DFT results

RPBE ΔSCF on r²SCAN+rVV10 geometries predicts that a surface Mo atom (bonded to 10 Mo, and to 2 O of the adsorbate; 0.2 Å above the adsorbate-free surface's top heavy atom) beside intact adsorbed 2,2,6,6-tetramethyl-3,5-heptanedione (enol) on bare Mo(110) (coverage 0.65 per nm²) (remark: its lab check passed, but had no case like this) has a BE(Mo 3d5/2) relative to the Fermi edge with single-line experimental calibration of 228.04 eV and a ΔBE(Mo 3d5/2) vs. the substrate peak of 0.15 eV.